We ran PW6B95-D3(BJ)//ωB97X-D3(BJ) on the association complex formed by SiH2I2 and Al(C2H5)3 in the gas phase before they exchange ligands to yield SiH2ICH2CH3 and Al(C2H5)2I (singlet state) (remark: not checked against measurements) and found that its enthalpy at 298 K relative to the separated reactants is -38.1 kJ/mol. We ran r2SCAN-D4//ωB97X-D3(BJ) on the reactant complex of the gas-phase protolysis Nb((CH3)3CN)(N(CH3)2)3 + (CH3)2NNH2 → Nb(CH3N(CH3)NH)((CH3)3CN)(N(CH3)2)2 + HN(CH3)2 (singlet state) (remark: not checked against measurements) and found that its enthalpy at 298 K relative to the separated reactants is -37.0 kJ/mol. We ran ωB97M-V//ωB97X-D3(BJ) on the reactant complex of the gas-phase ligand exchange TaH3(CH3O)2 + BH3 → TaH4(CH3O) + BH2OCH3 (singlet) (remark: not checked against measurements) and found that its enthalpy at 298 K relative to the separated reactants is -163.9 kJ/mol. When the association complex formed by ScH2Br and BH3 in the gas phase before they exchange ligands to yield ScH3 and BH2Br (singlet state) is calculated with r2SCAN-D4//ωB97X-D3(BJ) (remark: not checked against measurements), the enthalpy at 298 K relative to the separated reactants is -263.4 kJ/mol. We ran PBE0-D3(BJ)//ωB97X-D3(BJ) on the encounter complex in the gas-phase protolytic reaction of NiCl2 with CH3SH yielding Ni(CH3S)Cl and HCl (triplet multiplicity) (remark: not checked against measurements) and found that its enthalpy at 298 K relative to the separated reactants is -98.1 kJ/mol. We ran r2SCAN-D4//ωB97X-D3(BJ) on the reactant complex of the gas-phase protolysis Mo(CH3O)2Cl3 + CH3OH → Mo(CH3O)3Cl2 + HCl (doublet) (remark: not checked against measurements) and found that its enthalpy at 298 K relative to the separated reactants is -86.8 kJ/mol. We ran r2SCAN-D4//ωB97X-D3(BJ) on an intermediate of the gas-phase ligand exchange MoO2(acac)2 + BH3 → MoH(O)2(acac) + BH2OC(CH3)(CHC(CH3)(O)) (singlet, with both the old and the new bonds; acac: acetylacetonate) (remark: not checked against measurements) and found that its enthalpy at 298 K relative to the separated reactants is -49.7 kJ/mol. We ran PW6B95-D3(BJ)//ωB97X-D3(BJ) on an intermediate in the gas-phase ligand-exchange reaction MoI4 + BCl3 → MoClI3 + BCl2I (S = 1, with both the original and the newly formed bonds) (remark: not checked against measurements) and found that its enthalpy at 298 K relative to the separated reactants is 16.1 kJ/mol. We ran ωB97M-V//ωB97X-D3(BJ) on the complex of Pt(CH3)F5 with In(CH3)2F formed when PtF6 and In(CH3)3 exchange ligands in the gas phase (triplet multiplicity) (remark: not checked against measurements; strong spin-orbit coupling is left out) and found that its enthalpy at 298 K relative to the separated reactants is -586.7 kJ/mol. We ran r2SCAN-D4//ωB97X-D3(BJ) on the reactant complex of the gas-phase protolysis Cu(iPr-amd) + (CH3)3CNH2 → Cu((CH3)3CNH) + HiPr-amd (singlet; HiPr-amd: N,N'-diisopropylacetamidine, iPr-amd: N,N'-diisopropylacetamidinate) (remark: not checked against measurements) and found that its enthalpy at 298 K relative to the separated reactants is -162.2 kJ/mol. We ran PW6B95-D3(BJ)//ωB97X-D3(BJ) on the reactant complex of the gas-phase abstraction Ta((CH3)3CN)(N(CH3)2)3 + OH → Ta(CH3C(CH2)(CH3)N)(N(CH3)2)3 + H2O (doublet) (remark: not checked against measurements) and found that its enthalpy at 298 K relative to the separated reactants is -216.0 kJ/mol. We ran ωB97M-V//ωB97X-D3(BJ) on the gas-phase reactant complex of ZnCl2 + (CH3)2NNH2 -> Zn(CH3N(CH3)NH)Cl + HCl (protolysis) (singlet state) (remark: not checked against measurements) and found that its enthalpy at 298 K relative to the separated reactants is -108.5 kJ/mol. When the product complex for the gas-phase abstraction reaction GaF3 + GeH3 → GaF2 + GeH3F (2S+1 = 2) is calculated with r2SCAN-D4//ωB97X-D3(BJ) (remark: not checked against measurements), the enthalpy at 298 K relative to the separated reactants is -84.0 kJ/mol. When an intermediate of the gas-phase reaction MoO2Br2 + Si(OH)3(Si(OH)3) → MoO2(Si(OH)3)Br + SiBr(OH)3 (singlet, whose only reacting bonds are the old Si-Si and the new Si-Br, off the path; second reactant: a molecular model of an oxygen vacancy, which is an Si-Si bond; surface modeled: silica) is calculated with r2SCAN-D4//ωB97X-D3(BJ) (remark: not checked against measurements), the enthalpy at 298 K relative to the separated reactants is -25.0 kJ/mol. When the reactant complex of the gas-phase protolysis Sc(Me-amd)Cp2 + HCl → Sc(Me-amd)CpCl + CpH (singlet; Me-amd: N,N'-dimethylacetamidinate) is calculated with PBE0-D3(BJ)//ωB97X-D3(BJ) (remark: not checked against measurements), the enthalpy at 298 K relative to the separated reactants is -39.3 kJ/mol. When the product complex of the gas-phase protolysis Ru(MeCp)2 + N2H4 → Ru(NH2NH)(MeCp) + MeCpH (singlet; MeCpH: 1-methylcyclopentadiene) is calculated with ωB97M-V//ωB97X-D3(BJ) (remark: not checked against measurements), the enthalpy at 298 K relative to the separated reactants is 123.4 kJ/mol. We ran r2SCAN-D4//ωB97X-D3(BJ) on an intermediate of the gas-phase silylation Hf(N(CH3)2)4 + SiHCl3 → Hf(N(CH3)2)3(SiCl3) + HN(CH3)2 (singlet, whose only reacting bonds are the old Hf-N and the new H-N, off the path) (remark: not checked against measurements) and found that its enthalpy at 298 K relative to the separated reactants is -17.4 kJ/mol. When the reactant complex of the gas-phase protolysis W(NH2)3Cl3 + NH3 → W(NH2)4Cl2 + HCl (singlet) is calculated with PBE0-D3(BJ)//ωB97X-D3(BJ) (remark: not checked against measurements), the enthalpy at 298 K relative to the separated reactants is -28.8 kJ/mol. We ran ωB97M-V//ωB97X-D3(BJ) on the complex of InH2F with AlH2F formed when InHF2 and AlH3 exchange ligands in the gas phase (singlet state) (remark: not checked against measurements) and found that its enthalpy at 298 K relative to the separated reactants is -338.1 kJ/mol. When an intermediate local minimum on the potential energy surface of the gas-phase protolysis RhF6 + HCl → RhClF5 + HF (quartet, whose only reacting bonds are the old Rh-F and the new H-F) is calculated with r2SCAN-D4//ωB97X-D3(BJ) (remark: not checked against measurements), the enthalpy at 298 K relative to the separated reactants is -6.1 kJ/mol. When the encounter complex in the gas-phase protolytic reaction of GeH(OH)3 with H2O yielding Ge(OH)4 and H2 (singlet state) is calculated with PW6B95-D3(BJ)//ωB97X-D3(BJ) (remark: not checked against measurements), the enthalpy at 298 K relative to the separated reactants is -29.7 kJ/mol. We ran r2SCAN-D4//ωB97X-D3(BJ) on the exit-channel complex of the protolysis NbH2F3(g) + H2(g) → NbH3F2(g) + HF(g) (singlet state) (remark: not checked against measurements) and found that its enthalpy at 298 K relative to the separated reactants is 106.3 kJ/mol. When the reactant complex (RC) of the oxidative addition Ru(PF3)4(g) + HCl(g) → RuHCl(PF3)4(g) (singlet state) is calculated with PBE0-D3(BJ)//ωB97X-D3(BJ) (remark: not checked against measurements), the enthalpy at 298 K relative to the separated reactants is -47.5 kJ/mol. When the reactant complex of the gas-phase protolysis Al(CH3CH(CH3)O)(CH3)(NH2) + NH3 → Al(CH3CH(CH3)O)(NH2)2 + CH4 (singlet state) is calculated with r2SCAN-D4//ωB97X-D3(BJ) (remark: not checked against measurements), the enthalpy at 298 K relative to the separated reactants is -96.6 kJ/mol.